At the r2SCAN+rVV10 level, RhLu3O6 [Ia-3, #206] shows a calculated E_gap of 1.44 eV. According to r2SCAN+rVV10, ZrSiSe4 [C2/m, #12] has a calculated E_gap of 1.00 eV. According to r2SCAN+rVV10, CdBr2Cl3 [P1, #1] (nonmagnetic calculation) has a calculated E_gap of 1.43 eV. According to r2SCAN+rVV10, WCu4Se5 [C2221, #20] has a calculated E_gap of 0.29 eV. At the r2SCAN meta-GGA level, AlBiO3 [P212121, #19] shows a calculated E_gap of 3.45 eV. At the r2SCAN+U level, Sr3NiO5 [P4/mmm] shows a calculated E_gap of 0.00 eV. According to GW (G₀W₀@HSE06), TiPt3K2Cl12 [P-1, #2] (start: HSE06) has a calculated E_gap of 3.93 eV. At the HSE06 hybrid DFT level, ReNbBiO6 [P-1, #2] shows a calculated E_gap of 2.08 eV. According to r2SCAN meta-GGA, NaSbBrF3 [R-3, #148] has a calculated E_gap of 4.03 eV. According to HSE06+D3, BN [P63/mmc, #194] has a calculated E_gap of 4.86 eV. In the lab, it shows a band gap of 5.9 eV (hexagonal, direct). At the r2SCAN meta-GGA level, Nb3C2Sb [P63/mmc, #194] shows a calculated E_gap of 0.00 eV. According to HSE06 hybrid DFT, PdLaSb [F-43m, #216] has a calculated E_gap of 0.60 eV.